Computed values

* m-HfO<sub>2</sub>, zirconium on the hafnium site, net spin moment: 0 μB for charge 0, 1 μB for charge -1: DD-r2SCAN (remark: the host also self-traps holes; such values missed their lab check) vertical luminescence energy for valence-band hole capture, initial defect charge -1 5.13 eV